Calculated properties

| formula | space group | system | functional | remark | result |
|---|---|---|---|---|---|
| Ag3MoO3F3 | R3, rhombohedral | free holes | r2SCAN with spin–orbit coupling | - | Seebeck coefficient at 600 K and a carrier concentration of 1e+18 cm⁻³ 782 μV/K; Seebeck coefficient at 600 K and a carrier concentration of 1e+19 cm⁻³ 584 μV/K; Seebeck coefficient at 600 K and a carrier concentration of 1e+20 cm⁻³ 386 μV/K; Seebeck coefficient at 600 K and a carrier concentration of 1e+21 cm⁻³ 190 μV/K |
| Tb2O2Te | I4/mmm, tetragonal | n-type carriers | r2SCAN with spin–orbit coupling | - | Seebeck coefficient at 600 K and a carrier concentration of 1e+18 cm⁻³ -702 μV/K; Seebeck coefficient at 600 K and a carrier concentration of 1e+19 cm⁻³ -504 μV/K; Seebeck coefficient at 600 K and a carrier concentration of 1e+20 cm⁻³ -305 μV/K; Seebeck coefficient at 600 K and a carrier concentration of 1e+21 cm⁻³ -106 μV/K |
| BaGaAsO | P6_3mc, hexagonal | n-type carriers | r2SCAN with spin–orbit coupling | - | Seebeck coefficient at 600 K and a carrier concentration of 1e+18 cm⁻³ -451 μV/K; Seebeck coefficient at 600 K and a carrier concentration of 1e+19 cm⁻³ -255 μV/K; Seebeck coefficient at 600 K and a carrier concentration of 1e+20 cm⁻³ -77 μV/K |
| C7H9N2NaO6 | P-1, triclinic | free holes | HSE06 with spin–orbit coupling | - | Seebeck coefficient at 600 K and a carrier concentration of 1e+18 cm⁻³ 739 μV/K; Seebeck coefficient at 600 K and a carrier concentration of 1e+19 cm⁻³ 540 μV/K; Seebeck coefficient at 600 K and a carrier concentration of 1e+20 cm⁻³ 341 μV/K; Seebeck coefficient at 600 K and a carrier concentration of 1e+21 cm⁻³ 136 μV/K |
| cubic Rb2Se | - | free holes | r2SCAN with spin–orbit coupling | The holes are so heavy that they may hop rather than move in bands, which the calculation assumes | Seebeck coefficient at 600 K and a carrier concentration of 1e+18 cm⁻³ 828 μV/K; Seebeck coefficient at 600 K and a carrier concentration of 1e+19 cm⁻³ 629 μV/K; Seebeck coefficient at 600 K and a carrier concentration of 1e+20 cm⁻³ 431 μV/K; Seebeck coefficient at 600 K and a carrier concentration of 1e+21 cm⁻³ 235 μV/K |
| K2Mg(NH2)4 | P2_1/c, monoclinic | free holes | HSE06 with spin–orbit coupling | The holes are so heavy that they may hop rather than move in bands, which the calculation assumes | Seebeck coefficient at 600 K and a carrier concentration of 1e+18 cm⁻³ 801 μV/K; Seebeck coefficient at 600 K and a carrier concentration of 1e+19 cm⁻³ 602 μV/K; Seebeck coefficient at 600 K and a carrier concentration of 1e+20 cm⁻³ 403 μV/K; Seebeck coefficient at 600 K and a carrier concentration of 1e+21 cm⁻³ 201 μV/K |
| GaGeAsSe | P3m1, trigonal | free holes | r2SCAN with spin–orbit coupling | The undoped crystal's own electrons and holes change the coefficient by 10 μV/K or more up to 10¹⁸ per cm³ at 900 K, and the second set's often at heavier doping and lower temperature too. Those values hang on the gap, and on giving electrons and holes the same relaxation time. r2SCAN usually makes a gap too narrow. HSE06 gives these bands a gap of 1.10 eV | Seebeck coefficient at 600 K and a carrier concentration of 1e+18 cm⁻³ 489 μV/K; Seebeck coefficient at 600 K and a carrier concentration of 1e+19 cm⁻³ 295 μV/K; Seebeck coefficient at 600 K and a carrier concentration of 1e+20 cm⁻³ 124 μV/K |
| Ba2SnTe3 | C2/c, monoclinic | free holes | HSE06 with spin–orbit coupling | - | Seebeck coefficient at 600 K and a carrier concentration of 1e+18 cm⁻³ 742 μV/K; Seebeck coefficient at 600 K and a carrier concentration of 1e+19 cm⁻³ 544 μV/K; Seebeck coefficient at 600 K and a carrier concentration of 1e+20 cm⁻³ 346 μV/K; Seebeck coefficient at 600 K and a carrier concentration of 1e+21 cm⁻³ 148 μV/K |
| SnC2O4 | C2/c, monoclinic | free holes | r2SCAN with spin–orbit coupling | - | Seebeck coefficient at 600 K and a carrier concentration of 1e+18 cm⁻³ 783 μV/K; Seebeck coefficient at 600 K and a carrier concentration of 1e+19 cm⁻³ 584 μV/K; Seebeck coefficient at 600 K and a carrier concentration of 1e+20 cm⁻³ 386 μV/K; Seebeck coefficient at 600 K and a carrier concentration of 1e+21 cm⁻³ 186 μV/K |
| AgAuCl4 | C2/c, monoclinic | free holes | r2SCAN with spin–orbit coupling | The undoped crystal's own electrons and holes change the coefficient by 10 μV/K or more up to 10¹⁸ per cm³ at 600 K and up to 10¹⁹ at 900 K, and the second set's often at heavier doping and lower temperature too. Those values, of which some even have their sign reversed, hang on the gap, and on giving electrons and holes the same relaxation time. r2SCAN usually makes a gap too narrow. HSE06 gives these bands a gap of 1.83 eV | Seebeck coefficient at 600 K and a carrier concentration of 1e+18 cm⁻³ 647 μV/K; Seebeck coefficient at 600 K and a carrier concentration of 1e+19 cm⁻³ 538 μV/K; Seebeck coefficient at 600 K and a carrier concentration of 1e+20 cm⁻³ 344 μV/K; Seebeck coefficient at 600 K and a carrier concentration of 1e+21 cm⁻³ 163 μV/K |
| Al4CON2 | I-42m, tetragonal | n-type carriers | HSE06 with spin–orbit coupling | - | Seebeck coefficient at 600 K and a carrier concentration of 1e+18 cm⁻³ -465 μV/K; Seebeck coefficient at 600 K and a carrier concentration of 1e+19 cm⁻³ -270 μV/K; Seebeck coefficient at 600 K and a carrier concentration of 1e+20 cm⁻³ -105 μV/K |
| BiI3 | P-31m, trigonal | free holes | r2SCAN with spin–orbit coupling | The undoped crystal's own electrons and holes change the coefficient by 10 μV/K or more up to 10¹⁸ per cm³ at 900 K, and the second set's often at heavier doping and lower temperature too. Those values hang on the gap, and on giving electrons and holes the same relaxation time. r2SCAN usually makes a gap too narrow. HSE06 gives these bands a gap of 1.53 eV | Seebeck coefficient at 600 K and a carrier concentration of 1e+18 cm⁻³ 733 μV/K; Seebeck coefficient at 600 K and a carrier concentration of 1e+19 cm⁻³ 535 μV/K; Seebeck coefficient at 600 K and a carrier concentration of 1e+20 cm⁻³ 339 μV/K; Seebeck coefficient at 600 K and a carrier concentration of 1e+21 cm⁻³ 156 μV/K |
| La2Mo2O9 | P1, triclinic | n-type carriers | r2SCAN with spin–orbit coupling | The electrons are so heavy that they may hop rather than move in bands, which the calculation assumes | Seebeck coefficient at 600 K and a carrier concentration of 1e+18 cm⁻³ -769 μV/K; Seebeck coefficient at 600 K and a carrier concentration of 1e+19 cm⁻³ -571 μV/K; Seebeck coefficient at 600 K and a carrier concentration of 1e+20 cm⁻³ -372 μV/K; Seebeck coefficient at 600 K and a carrier concentration of 1e+21 cm⁻³ -173 μV/K |
| Rb2AgAsS4 | P-1, triclinic | n-type carriers | r2SCAN with spin–orbit coupling | - | Seebeck coefficient at 600 K and a carrier concentration of 1e+18 cm⁻³ -573 μV/K; Seebeck coefficient at 600 K and a carrier concentration of 1e+19 cm⁻³ -377 μV/K; Seebeck coefficient at 600 K and a carrier concentration of 1e+20 cm⁻³ -202 μV/K; Seebeck coefficient at 600 K and a carrier concentration of 1e+21 cm⁻³ -80 μV/K |
| RbScS2 | R-3m | holes | r2SCAN with spin–orbit coupling | - | Seebeck coefficient at 600 K and a carrier concentration of 1e+18 cm⁻³ 641 μV/K; Seebeck coefficient at 600 K and a carrier concentration of 1e+19 cm⁻³ 444 μV/K; Seebeck coefficient at 600 K and a carrier concentration of 1e+20 cm⁻³ 253 μV/K; Seebeck coefficient at 600 K and a carrier concentration of 1e+21 cm⁻³ 84 μV/K |
| Rb2S3 | Cmc2_1, orthorhombic | n-type carriers | HSE06 with spin–orbit coupling | - | Seebeck coefficient at 600 K and a carrier concentration of 1e+18 cm⁻³ -574 μV/K; Seebeck coefficient at 600 K and a carrier concentration of 1e+19 cm⁻³ -377 μV/K; Seebeck coefficient at 600 K and a carrier concentration of 1e+20 cm⁻³ -190 μV/K; Seebeck coefficient at 600 K and a carrier concentration of 1e+21 cm⁻³ -53 μV/K |
| Rb2PtTe2 | Immm, orthorhombic | free holes | HSE06 with spin–orbit coupling | - | Seebeck coefficient at 600 K and a carrier concentration of 1e+18 cm⁻³ 663 μV/K; Seebeck coefficient at 600 K and a carrier concentration of 1e+19 cm⁻³ 466 μV/K; Seebeck coefficient at 600 K and a carrier concentration of 1e+20 cm⁻³ 276 μV/K; Seebeck coefficient at 600 K and a carrier concentration of 1e+21 cm⁻³ 133 μV/K |
| AgCuCdSiSe4 | I-4, tetragonal | free holes | r2SCAN with spin–orbit coupling | The undoped crystal's own electrons and holes change the coefficient by 10 μV/K or more up to 10¹⁸ per cm³ at 600 K and up to 10¹⁹ at 900 K, and the second set's often at heavier doping and lower temperature too. Those values, of which some even have their sign reversed, hang on the gap, and on giving electrons and holes the same relaxation time. r2SCAN usually makes a gap too narrow. HSE06 gives these bands a gap of 1.32 eV | Seebeck coefficient at 600 K and a carrier concentration of 1e+18 cm⁻³ 671 μV/K; Seebeck coefficient at 600 K and a carrier concentration of 1e+19 cm⁻³ 502 μV/K; Seebeck coefficient at 600 K and a carrier concentration of 1e+20 cm⁻³ 313 μV/K; Seebeck coefficient at 600 K and a carrier concentration of 1e+21 cm⁻³ 156 μV/K |
| ordered Mg0.25Cd0.75Se | P-43m, cubic | free holes | r2SCAN with spin–orbit coupling | - | Seebeck coefficient at 600 K and a carrier concentration of 1e+18 cm⁻³ 643 μV/K; Seebeck coefficient at 600 K and a carrier concentration of 1e+19 cm⁻³ 446 μV/K; Seebeck coefficient at 600 K and a carrier concentration of 1e+20 cm⁻³ 255 μV/K; Seebeck coefficient at 600 K and a carrier concentration of 1e+21 cm⁻³ 110 μV/K |
| LiYGa4 | P-6m2 | electrons | r2SCAN with spin–orbit coupling | The undoped crystal's own electrons and holes change the coefficient by 10 μV/K or more up to 10²⁰ per cm³ at 300 K, up to 10²¹ at 600 K and up to 10²¹ at 900 K, and the second set's often at heavier doping and lower temperature too. Those values hang on the overlap, and on giving electrons and holes the same relaxation time. r2SCAN can close a real gap. HSE06 gives these bands no gap | Seebeck coefficient at 600 K and a carrier concentration of 1e+18 cm⁻³ -26 μV/K; Seebeck coefficient at 600 K and a carrier concentration of 1e+19 cm⁻³ -27 μV/K; Seebeck coefficient at 600 K and a carrier concentration of 1e+20 cm⁻³ -31 μV/K; Seebeck coefficient at 600 K and a carrier concentration of 1e+21 cm⁻³ -55 μV/K |
| NaGaGe2O6 pyroxene | - | n-type carriers | HSE06 with spin–orbit coupling | - | Seebeck coefficient at 600 K and a carrier concentration of 1e+18 cm⁻³ -446 μV/K; Seebeck coefficient at 600 K and a carrier concentration of 1e+19 cm⁻³ -252 μV/K; Seebeck coefficient at 600 K and a carrier concentration of 1e+20 cm⁻³ -92 μV/K |
| Sr2NH | R-3m, rhombohedral | free holes | r2SCAN with spin–orbit coupling | The holes are so heavy that they may hop rather than move in bands, which the calculation assumes | Seebeck coefficient at 600 K and a carrier concentration of 1e+18 cm⁻³ 942 μV/K; Seebeck coefficient at 600 K and a carrier concentration of 1e+19 cm⁻³ 744 μV/K; Seebeck coefficient at 600 K and a carrier concentration of 1e+20 cm⁻³ 545 μV/K; Seebeck coefficient at 600 K and a carrier concentration of 1e+21 cm⁻³ 347 μV/K |
| BaTa2O6 | P-31m, trigonal | free holes | r2SCAN with spin–orbit coupling | - | Seebeck coefficient at 600 K and a carrier concentration of 1e+18 cm⁻³ 647 μV/K; Seebeck coefficient at 600 K and a carrier concentration of 1e+19 cm⁻³ 450 μV/K; Seebeck coefficient at 600 K and a carrier concentration of 1e+20 cm⁻³ 264 μV/K; Seebeck coefficient at 600 K and a carrier concentration of 1e+21 cm⁻³ 142 μV/K |
| Ba4Nb2O9 | P6_3/m, hexagonal | n-type carriers | HSE06 with spin–orbit coupling | - | Seebeck coefficient at 600 K and a carrier concentration of 1e+18 cm⁻³ -684 μV/K; Seebeck coefficient at 600 K and a carrier concentration of 1e+19 cm⁻³ -486 μV/K; Seebeck coefficient at 600 K and a carrier concentration of 1e+20 cm⁻³ -290 μV/K; Seebeck coefficient at 600 K and a carrier concentration of 1e+21 cm⁻³ -110 μV/K |
| BaGa2Se2S2 | Cccm, orthorhombic | n-type carriers | HSE06 with spin–orbit coupling | - | Seebeck coefficient at 600 K and a carrier concentration of 1e+18 cm⁻³ -477 μV/K; Seebeck coefficient at 600 K and a carrier concentration of 1e+19 cm⁻³ -283 μV/K; Seebeck coefficient at 600 K and a carrier concentration of 1e+20 cm⁻³ -125 μV/K; Seebeck coefficient at 600 K and a carrier concentration of 1e+21 cm⁻³ -50 μV/K |
| LaCuW2O8 | P-1, triclinic | n-type carriers | r2SCAN with spin–orbit coupling | The undoped crystal's own electrons and holes change the coefficient by 10 μV/K or more up to 10¹⁸ per cm³ at 900 K, and the second set's often at heavier doping and lower temperature too. Those values hang on the gap, and on giving electrons and holes the same relaxation time. r2SCAN usually makes a gap too narrow. HSE06 gives these bands a gap of 2.64 eV | Seebeck coefficient at 600 K and a carrier concentration of 1e+18 cm⁻³ -741 μV/K; Seebeck coefficient at 600 K and a carrier concentration of 1e+19 cm⁻³ -543 μV/K; Seebeck coefficient at 600 K and a carrier concentration of 1e+20 cm⁻³ -344 μV/K; Seebeck coefficient at 600 K and a carrier concentration of 1e+21 cm⁻³ -138 μV/K |
| BaCu4S3 | Cmcm | electrons | HSE06 with spin–orbit coupling | - | Seebeck coefficient at 600 K and a carrier concentration of 1e+18 cm⁻³ -457 μV/K; Seebeck coefficient at 600 K and a carrier concentration of 1e+19 cm⁻³ -263 μV/K; Seebeck coefficient at 600 K and a carrier concentration of 1e+20 cm⁻³ -102 μV/K |
| AgMg2AlTe4 | I-42m, tetragonal | free holes | r2SCAN with spin–orbit coupling | - | Seebeck coefficient at 600 K and a carrier concentration of 1e+18 cm⁻³ 628 μV/K; Seebeck coefficient at 600 K and a carrier concentration of 1e+19 cm⁻³ 431 μV/K; Seebeck coefficient at 600 K and a carrier concentration of 1e+20 cm⁻³ 246 μV/K; Seebeck coefficient at 600 K and a carrier concentration of 1e+21 cm⁻³ 97 μV/K |
| YAs3O9 | Cc, monoclinic | free holes | r2SCAN with spin–orbit coupling | The holes are so heavy that they may hop rather than move in bands, which the calculation assumes | Seebeck coefficient at 600 K and a carrier concentration of 1e+18 cm⁻³ 768 μV/K; Seebeck coefficient at 600 K and a carrier concentration of 1e+19 cm⁻³ 570 μV/K; Seebeck coefficient at 600 K and a carrier concentration of 1e+20 cm⁻³ 371 μV/K; Seebeck coefficient at 600 K and a carrier concentration of 1e+21 cm⁻³ 171 μV/K |
| BaSr2S3 | P-3m1, trigonal | free holes | r2SCAN with spin–orbit coupling | - | Seebeck coefficient at 600 K and a carrier concentration of 1e+18 cm⁻³ 676 μV/K; Seebeck coefficient at 600 K and a carrier concentration of 1e+19 cm⁻³ 479 μV/K; Seebeck coefficient at 600 K and a carrier concentration of 1e+20 cm⁻³ 288 μV/K; Seebeck coefficient at 600 K and a carrier concentration of 1e+21 cm⁻³ 131 μV/K |
| BiPO4 | P2_1/m, monoclinic | free holes | HSE06 with spin–orbit coupling | - | Seebeck coefficient at 600 K and a carrier concentration of 1e+18 cm⁻³ 653 μV/K; Seebeck coefficient at 600 K and a carrier concentration of 1e+19 cm⁻³ 455 μV/K; Seebeck coefficient at 600 K and a carrier concentration of 1e+20 cm⁻³ 263 μV/K; Seebeck coefficient at 600 K and a carrier concentration of 1e+21 cm⁻³ 117 μV/K |
| AgAuGa2Te4 | I-4, tetragonal | free holes | HSE06 with spin–orbit coupling | - | Seebeck coefficient at 600 K and a carrier concentration of 1e+18 cm⁻³ 493 μV/K; Seebeck coefficient at 600 K and a carrier concentration of 1e+19 cm⁻³ 306 μV/K; Seebeck coefficient at 600 K and a carrier concentration of 1e+20 cm⁻³ 149 μV/K; Seebeck coefficient at 600 K and a carrier concentration of 1e+21 cm⁻³ 57 μV/K |